crystal; space group; case; functional; remark; result
MgZn2S2Se; Imm2; -; DFT-LDA; doubtful: it includes the strain energy of another functional's geometry; formation energy -0.95 eV/atom
MoCo3; No. 194; on the lattice of MoRh3; HSE12s; -; "density of states within about 0.2 eV of the Fermi level 0.422 states/eV per atom; spin polarisation near the Fermi level 13.68 %; largest spin moment on one atom 2.422 μB"